First-principles data

formula & space group & case & method & remark & result \\
\hline
amorphous SiO2 with 4.1 OH per nm² & - & reaction MoF6 → MoF5* + F* at a full inhibitor layer of trimethoxy(propyl)silane (bound by Si(nPr)(OMe)3 + H* → SiC5H13O2* + CH4O; 2.8 per nm²), less one molecule per cell,, 1.45 nm² cell, gas at 10 Pa & transition-state theory on r2SCAN+rVV10 & not checked against measurements; a product has no bond to the surface, and might desorb; an unconfirmed saddle; one patch of a glass that a learned potential made; the slab has a lower form; with estimated vibrations & log10(k$_{rev}$/s⁻¹) at 400 °C 1.9 \\
amorphous mixed oxide of indium, gallium and zinc in the atomic proportions 1:1:4 & - & O atom (bonded to 4 Zn; 3.61 Å from the defect) (the lower in shift of 2 such) at interstitial H (charge +1; as a hydroxyl; nearest metals Zn at 2.3 Å, Zn at 2.4 Å, Zn at 2.4 Å, Zn at 2.6 Å and Zn at 2.7 Å) & r²SCAN & not checked against measurements; a learned potential made the glass; includes a lasting rearrangement of the glass; without the cell's charged background, about 0.2 eV higher per unit of positive charge; with the core hole its sign may differ & initial-state O 1s binding energy relative to the average for oxygen in the defect-free film -0.33 eV; change in the atom's initial-state O 1s binding energy on introducing the defect -0.12 eV \\
amorphous InGaZnO4 (cooled at 3 K/ps) & - & In atom (bonded to 6 O; 3.66 Å from the defect) at interstitial H (charge -1; as H on metal; nearest metals Zn at 1.8 Å, In at 2.0 Å, Zn at 2.1 Å, Ga at 3.1 Å and Ga at 3.4 Å) & LAK on r2SCAN geometries & such values missed their lab check, which had only other elements; a learned potential made the glass; usually not the lowest form at this charge; includes a lasting rearrangement of the glass & ¹¹⁵In C_Q -228 MHz \\
amorphous mixed oxide of indium, gallium and zinc in the atomic proportions 3:1:2 & - & in the absence of defects & HSE06 ΔSCF on r2SCAN geometries & such values missed their lab check; a learned potential made the glass & change in the mean binding-energy difference O 1s less In 3d (relative to crystalline In2O3, highest of 7 quenched samples) 0.09 eV; 1σ spread of the change in the mean binding energy difference (O 1s − In 3d) across 7 quenched samples 0.06 eV; change in the mean binding-energy difference O 1s less Zn 2p (relative to crystalline ZnO, mean over 7 quenched samples) -0.36 eV; change in the mean binding-energy difference O 1s less Zn 2p (relative to crystalline ZnO, lowest of 7 quenched samples) -0.44 eV; change in the mean binding-energy difference O 1s less Zn 2p (relative to crystalline ZnO, highest of 7 quenched samples) -0.28 eV; 1σ spread of the change in the mean binding energy difference (O 1s − Zn 2p) across 7 quenched samples 0.05 eV \\
splitting of the Si–Si linkage in SiH(SiH$_{3}$)$_{2}$-SiH$_{3}$ (a molecular model of silicon) by the combined action of HF and H$_{3}$O⁺ in water & - & reactants plus 3 explicit H2O, preformed etchant complex conc. 1 M, associative mechanism & PBE0-D3(BJ)/SMD//B3LYP-D4 & this method missed its lab check & maximum Gibbs energy rise from the reactants or any minimum to a later transition state at 25 °C 154.3 kJ/mol; log10 of the reaction rate per bond in 1/s from the Eyring equation at 25 °C with the preassociated etchant complex at 1 M -14.2 \\
amorphous mixed oxide of indium, gallium and zinc in the atomic proportions 2:1:1 & - & O atom (bonded to 2 In and 1 Ga; 2.95 Å from the defect) at an O vacancy (charge 0; the missing O was bonded to 2 Ga and 1 Zn; nearest metals Ga at 1.4 Å, Ga at 1.5 Å, Zn at 2.1 Å, Ga at 2.8 Å and Ga at 3.7 Å) & LAK on r2SCAN geometries & such values missed their lab check; a learned potential made the glass & C_Q(¹⁷O) 4.61 MHz \\
EtSH adsorbed on hydroxylated β-Ga2O3(010), with 5.8 terminal OH and 5.8 bridging OH per nm² & - & undissociated, 0.73 molecules/nm² & r2SCAN+rVV10 & - & Bader charge on the adsorbate (net, positive for electron loss) 0.10 e; adsorption-induced vacuum level shift -0.32 eV \\
amorphous In-Ga oxide (In:Ga = 1:5) & - & O atom (bonded to 1 In and 2 Ga; 3.94 Å from the defect) at an O vacancy (charge +2; the missing O was bonded to 1 In and 3 Ga; nearest metals In at 2.0 Å, Ga at 2.2 Å, Ga at 2.4 Å, Ga at 2.8 Å and Ga at 3.3 Å) & r²SCAN & such values missed their lab check; a learned potential made the glass; includes a lasting rearrangement of the glass & C_Q(¹⁷O) 5.05 MHz; η (EFG) 0.21 \\
zinc-blende GaAs & F-43m & Cu on Ga's site, charge -2 & r²SCAN & - & on-site IFC of Cu (isotropic) 6.5 eV/Å² \\
reaction Ta(N(CH3)2)5(g) + 3/2 [AlH(CH3)2]3(g) → Al3Ta(s) + 3/2 Al(CH3)3(g) + 5 CH3NCH2(g) + 5/2 H2(g) + 9/2 CH4(g) & - & - & ωB97M(2) with measured sublimation enthalpies and rev-vdW-DF2's formation energy of the solid & the same calculation in ωB97M-V missed its lab check & reaction enthalpy ΔH at T = 298 K 4.72 eV \\
tetragonal (P42/nmc) HfO2 with Ca on 3.12% of the cation sites and compensating vacancies on 1.56% of the O sites & - & clamped to the polar phase's (001) plane at -3% biaxial strain, in its own lowest orientation, one quasi-random Hf31CaO63 cell & r2SCAN+rVV10 & - & average Bader charge of Ca 1.57 e; average Bader charge of Hf 2.73 e; average Bader charge of O -1.37 e \\
aqueous reaction Si(NH$_{2}$)$_{2}$NH(SiH$_{2}$NH)$_{2}$ (ring cluster model of silicon nitride) + H$_{3}$PO$_{4}$ with Si–N cleavage at Si(NH$_{2}$)$_{2}$-NH & - & associative pathway, 3 additional explicit waters, etchant concentration 1 mol/L & ωB97M-V/SMD//B3LYP-D4 & this method missed its lab check; in ωB97M-V/SMD it lies below a neighboring minimum, so is no barrier from that side & free energy of the hydrogen-transfer transition state TS2 with respect to the isolated reactants at 25 °C -16.4 kJ/mol \\